First-principles data

r²SCAN predicts that NiLa2B10 (Pbam, orthorhombic) (remark: metallic, and in good metals electrons carry most of the heat) has a bulk over shear modulus of 1.18, a longitudinal sound speed of 8.55 km/s, a transverse sound speed of 5.40 km/s, a mean sound speed of 5.94 km/s, a Debye temperature of 810 K and a minimum lattice thermal conductivity of 2.3 W/(m K).
r²SCAN gives VMg2Y3S8 (R-3m, rhombohedral) a bulk over shear modulus of 2.56, a longitudinal sound speed of 5.74 km/s, a transverse sound speed of 2.91 km/s, a mean sound speed of 3.26 km/s, a Debye temperature of 339 K and a minimum lattice thermal conductivity of 0.79 W/(m K).
r²SCAN predicts that SnSrS2F (P4/nmm, tetragonal) (remark: metallic, and in good metals electrons carry most of the heat) has a bulk over shear modulus of 2.23, a longitudinal sound speed of 4.38 km/s, a transverse sound speed of 2.32 km/s, a mean sound speed of 2.59 km/s, a Debye temperature of 278 K and a minimum lattice thermal conductivity of 0.65 W/(m K).
r²SCAN gives Nb6P2N (C2/m, monoclinic) (remark: metallic, and in good metals electrons carry most of the heat) a bulk over shear modulus of 2.05, a longitudinal sound speed of 6.84 km/s, a transverse sound speed of 3.71 km/s, a mean sound speed of 4.14 km/s, a Debye temperature of 500 K and a minimum lattice thermal conductivity of 1.3 W/(m K).
r²SCAN gives V4GaSnN2 (P-6m2) (remark: metallic, and in good metals electrons carry most of the heat) a bulk over shear modulus of 1.78, a longitudinal sound speed of 5.60 km/s, a transverse sound speed of 3.17 km/s, a mean sound speed of 3.53 km/s, a Debye temperature of 449 K and a minimum lattice thermal conductivity of 1.2 W/(m K).
r²SCAN predicts that LiNdGe (P-62m) (remark: metallic, and in good metals electrons carry most of the heat) has a bulk over shear modulus of 1.38, a longitudinal sound speed of 4.55 km/s, a transverse sound speed of 2.76 km/s, a mean sound speed of 3.05 km/s, a Debye temperature of 322 K and a minimum lattice thermal conductivity of 0.70 W/(m K).
r²SCAN predicts that PrCsP4O12 (P21, monoclinic) has a bulk over shear modulus of 1.76, a longitudinal sound speed of 5.06 km/s, a transverse sound speed of 2.87 km/s, a mean sound speed of 3.20 km/s, a Debye temperature of 376 K and a minimum lattice thermal conductivity of 0.94 W/(m K).
r²SCAN predicts that InZr4Mg (Cmmm, orthorhombic) (remark: metallic, and in good metals electrons carry most of the heat) has a bulk over shear modulus of 2.56, a longitudinal sound speed of 4.47 km/s, a transverse sound speed of 2.27 km/s, a mean sound speed of 2.54 km/s, a Debye temperature of 267 K and a minimum lattice thermal conductivity of 0.63 W/(m K).
r²SCAN gives CsCl-type FeV (remark: metallic, and in good metals electrons carry most of the heat) a bulk over shear modulus of 1.14, a longitudinal sound speed of 5.77 km/s, a transverse sound speed of 3.67 km/s, a mean sound speed of 4.04 km/s, a Debye temperature of 516 K and a minimum lattice thermal conductivity of 1.3 W/(m K).
r²SCAN+rVV10 predicts that PaCl5 (C2/c) has a bulk over shear modulus of 1.62, a longitudinal sound speed of 2.51 km/s, a transverse sound speed of 1.46 km/s, a mean sound speed of 1.62 km/s, a Debye temperature of 155 K and a minimum lattice thermal conductivity of 0.31 W/(m K).
r²SCAN+rVV10 predicts that LaKSiS4 (P21, monoclinic) has a bulk over shear modulus of 1.72, a longitudinal sound speed of 3.76 km/s, a transverse sound speed of 2.15 km/s, a mean sound speed of 2.39 km/s, a Debye temperature of 242 K and a minimum lattice thermal conductivity of 0.52 W/(m K).
r²SCAN+U+rVV10 predicts that Co(O2)F2 (P2/c) has a bulk over shear modulus of 2.15, a longitudinal sound speed of 3.60 km/s, a transverse sound speed of 1.93 km/s, a mean sound speed of 2.15 km/s, a Debye temperature of 269 K and a minimum lattice thermal conductivity of 0.73 W/(m K).
r²SCAN+rVV10 predicts that C11H12ClN3O (P-1, triclinic) has a bulk over shear modulus of 2.39, a longitudinal sound speed of 3.95 km/s, a transverse sound speed of 2.05 km/s, a mean sound speed of 2.29 km/s, a Debye temperature of 325 K and a minimum lattice thermal conductivity of 1.0 W/(m K).
r²SCAN+rVV10 predicts that Au2Tl2P2Se6 (C2/m, monoclinic) has a bulk over shear modulus of 3.36, a longitudinal sound speed of 2.43 km/s, a transverse sound speed of 1.12 km/s, a mean sound speed of 1.26 km/s, a Debye temperature of 127 K and a minimum lattice thermal conductivity of 0.30 W/(m K).
r²SCAN predicts that Ga2La4Ge5 (P2/m, monoclinic) (remark: metallic, and in good metals electrons carry most of the heat) has a bulk over shear modulus of 1.48, a longitudinal sound speed of 4.58 km/s, a transverse sound speed of 2.73 km/s, a mean sound speed of 3.03 km/s, a Debye temperature of 310 K and a minimum lattice thermal conductivity of 0.66 W/(m K).
r²SCAN gives GaCuPtMg (F-43m, cubic) (remark: metallic, and in good metals electrons carry most of the heat) a bulk over shear modulus of 4.25, a longitudinal sound speed of 4.18 km/s, a transverse sound speed of 1.77 km/s, a mean sound speed of 2.00 km/s, a Debye temperature of 244 K and a minimum lattice thermal conductivity of 0.72 W/(m K).